| formula | symmetry | functional | remark | result |
|---|---|---|---|---|
| NbAu$_{2}$ | P6/mmm | r²SCAN | - | absorption of a small sphere in water (400 to 700 nm) 13 μm²/μm³; absorption of a small sphere in water (700 to 1350 nm) 2.7 μm²/μm³ |
| ErFeB4 | Pbam | r²SCAN | - | largest spin moment within a sphere without 4f moments 1.52 μB; mean spin splitting in the top 1 eV of filled states 0.041 eV; mean spin splitting in the bottom 1 eV of empty states 0.037 eV; best other order less best altermagnet 2.4 meV per magnetic atom |
| Pd$_{3}$ScS$_{4}$ | Pm$\bar{3}$n | r²SCAN | - | unscreened plasma energy of free electrons 2.76 eV; lowest plasmon 20.30 eV; sunlight absorbed by an opaque piece 59 %; daylight through a 10 nm film 29 %; mean interband ε2 from 800 to 2500 nm 8.3 |
| NaSr$_{2}$AcO$_{4}$ | P2/m | r²SCAN shifted to the HSE06 gap | - | refractive index at long wavelengths 1.84; electronic permittivity 3.39; refractive index at 589 nm 1.88; birefringence at long wavelengths 0.038; birefringence at 589 nm 0.041; Abbe number 36 |
| Ba$_{2}$InAl$_{7}$ | P$\bar{4}$m2 | r²SCAN | - | mean interband ε2 from 800 to 2500 nm 23 |
| HfCu$_{6}$Al$_{6}$ | Immm | r²SCAN | - | reflectance (450 nm) 55 %; reflectance (550 nm) 57 %; reflectance (633 nm) 58 %; reflectance (650 nm) 58 % |
| NaPuAsO | P4/nmm | r²SCAN | - | calculated band gap with spin-orbit coupling 0.00 eV |
| ZrAu | P4/nmm | r²SCAN | metallic, and in good metals electrons carry most of the heat | electronic thermal conductivity by Wiedemann Franz at 300 K 46 W/(m K); bulk over shear modulus 2.27; longitudinal sound speed 4.26 km/s; transverse sound speed 2.24 km/s; mean sound speed 2.51 km/s; Debye temperature 275 K; minimum lattice thermal conductivity 0.66 W/(m K) |
| La$_{2}$PtIn$_{3}$ | P6$_{3}$/mmc | r²SCAN | - | plasma frequency 3.29 eV; rms Fermi velocity 4.70 ×10⁵ m/s; resistivity times mean free path 23.0 ×10⁻¹⁶ Ω m²; lowest plasma frequency 3.03 eV; highest plasma frequency 3.76 eV; resistivity times mean free path along best axis 15.1 ×10⁻¹⁶ Ω m² |
| Cs2RhAgH6 | P-3m1 | r²SCAN | - | energy above hull 0.0 meV/atom; cohesive energy 2.67 eV/atom; density 4.44 g/cm³ |
| GdPtP | P$\bar{6}$m2 | r²SCAN | - | reflectance (450 nm) 38 %; reflectance (550 nm) 43 %; reflectance (633 nm) 47 %; reflectance (650 nm) 46 % |
| ZnInGa$_{2}$ | P4/mmm | r²SCAN | - | bulk modulus 54 GPa |
| CsKGeS$_{3}$ | C2/m | r²SCAN+rVV10 | - | formation energy -1.14 eV/atom |
| Cs$_{2}$LiBiBr$_{6}$ | Fm$\bar{3}$m | r²SCAN+rVV10 | - | mean Bader charge (Cs) 0.87 e; mean Bader charge (Li) 0.91 e; mean Bader charge (Bi) 1.54 e; mean Bader charge (Br) -0.70 e |
| Zr2TiBi | P4/mmm | r²SCAN | - | states at Fermi level with spin-orbit coupling 0.56 per eV per atom |
| NbRh | P2/m | r²SCAN | - | interband ε2 (3 eV) 21; interband ε2 (5 eV) 13 |
| CsK$_{2}$InCl$_{4}$ | P2/m | HSE06 | - | calculated band gap 4.26 eV |
| Ni$_{3}$PtAl$_{4}$ | P4/mmm | r²SCAN | - | electrons per atom (filled shells, Ni 3d) 9.0; band centre from the Fermi level (filled shells, Ni 3d) -2.40 eV; electrons per atom (filled shells, Pt 5d) 9.1; band centre from the Fermi level (filled shells, Pt 5d) -4.55 eV; electrons per atom (filled shells, Al 3p) 2.4; band centre from the Fermi level (filled shells, Al 3p) -4.78 eV |
| PdGa$_{2}$Al | Cmcm | r²SCAN | - | wavelength (dip in reflectance) 690 nm; reflectance (dip in reflectance) 63 % |
| Rb2TiI4Cl2 | C2/m | r²SCAN+rVV10 | - | field gradient Vzz (Cl) 7.45 ×10²¹ V/m²; field gradient's asymmetry (Cl) 0.24; quadrupole coupling size (Cl) 14.7 MHz; highest NQR line (Cl) 7.43 MHz |
| ScRhPtCu | Pmmm | r²SCAN | - | formation energy -0.79 eV/atom |
| LaGa$_{2}$Al | C2/m | r²SCAN | - | colour CIELAB (L*) 79; colour CIELAB (a*) 1; colour CIELAB (b*) -1; colour CIELAB (C*) 1 |
| La$_{4}$Ni$_{3}$Ga | Pmm2 | r²SCAN | - | elastic constant (C11) 64.9 GPa; elastic constant (C12) 32.9 GPa; elastic constant (C13) 46.4 GPa; elastic constant (C22) 77.8 GPa; elastic constant (C23) 45.9 GPa; elastic constant (C33) 49.4 GPa |
| CsK$_{2}$Mn$_{3}$(P$_{2}$O$_{7}$)$_{2}$Cl | P2/c | r²SCAN+U | - | mean Bader charge (Cs) 0.90 e; mean Bader charge (K) 0.88 e; mean Bader charge (Mn) 1.59 e; mean Bader charge (P) 3.86 e; mean Bader charge (O) -1.58 e; mean Bader charge (Cl) -0.81 e |
| La$_{2}$CuAl$_{7}$ | P4mm | r²SCAN | - | mean Bader basin volume (La) 23.3 Å³; mean Bader basin volume (Cu) 25.1 Å³; mean Bader basin volume (Al) 18.8 Å³ |
| Ag$_{2}$PdSnF$_{8}$ | P$\bar{1}$ | r²SCAN | - | mean Bader basin volume (Ag) 19.6 Å³; mean Bader basin volume (Pd) 19.7 Å³; mean Bader basin volume (Sn) 9.4 Å³; mean Bader basin volume (F) 14.2 Å³ |
| C11H18O3 | P21 | r²SCAN+rVV10 | - | formation energy -0.28 eV/atom |
| Fr$_{2}$ReCl$_{6}$ | Fm$\bar{3}$m | r²SCAN+rVV10 shifted to the HSE06 gap | - | onset of direct absorption at 10 per μm 3.33 eV; direct absorption at 589 nm 0.00 per μm; efficiency of an ideal solar cell 0.5 μm thick by direct absorption 1.4 % |
| CuSO4 | P-1 | r²SCAN+U | - | mean Bader charge (Cu) 1.34 e; mean Bader charge (S) 4.09 e; mean Bader charge (O) -1.36 e |
| La2PdAu3In4 | P-4m2 | r²SCAN | - | formation energy -0.70 eV/atom |
| Sr$_{2}$YGaTe$_{5}$ | Cmc2$_{1}$ | r²SCAN+rVV10 | - | electrons per atom (filled shells, Te 5p) 4.8; band centre from the valence band top (filled shells, Te 5p) -1.88 eV |
| Cu2MnInS4 | No. 121 | r²SCAN | - | elastic constant (C11) 87.9 GPa; elastic constant (C12) 66.2 GPa; elastic constant (C13) 63.3 GPa; elastic constant (C33) 85.9 GPa; elastic constant (C44) 28.6 GPa; elastic constant (C66) 34.5 GPa |